First-principles data

MS1 gives a zinc atom occupying a silicon lattice site (site 3 of 5) in 15R-carborundum (1-in-35 replacement) a net spin magnetisation per cell of 2.001 μB and a max. atomic spin moment ms of 0.248 μB.
DFT (PBEsol) predicts that a bismuth atom occupying a selenium lattice site in Hg₃Se₂Cl₂ (I2₁3, no. 199) (1-in-8 replacement) has a net spin magnetisation per cell of 0.997 μB and a max. atomic spin moment ms of 0.185 μB.
SOGGA11 gives F substituting for O (site 1 of 3) in CuB2SnO6 (P-1) (1 in 18) a net spin magnetisation per cell of 2 μB and a max. atomic spin moment ms of 0.517 μB.
r2SCAN+D3(BJ) predicts that Au substituting for W in 2H-WS2 (P63/mmc) (1 in 8) (remark: doubtful) has a net spin magnetisation per cell of 1.001 μB.
r2SCAN meta-GGA predicts that a neutral P vacancy (site 1 of 3) in Ga2Al3N2P3 (P1) (30-atom cell) has a net spin magnetisation per cell of 1 μB and a max. atomic spin moment ms of 0.126 μB.
HSE06 hybrid DFT gives a hafnium atom occupying a nickel lattice site in nickel aluminum oxide (NiAl₂O₄) (I4₁/amd, no. 141) (1-in-4 replacement) a net spin magnetisation per cell of 4 μB and a max. atomic spin moment ms of 1.451 μB.
r2SCAN meta-GGA predicts that a neutral potassium-site vacancy in RbKAuSb (P2₁/m, no. 11) (32-atom host supercell) has a net spin magnetisation per cell of 1 μB.
r2SCAN meta-GGA gives a nitrogen atom occupying an oxygen lattice site in hafnium germanate (HfGeO₄) (C2/c, no. 15) (1-in-16 replacement) a net spin magnetisation per cell of 1 μB and a max. atomic spin moment ms of 0.574 μB.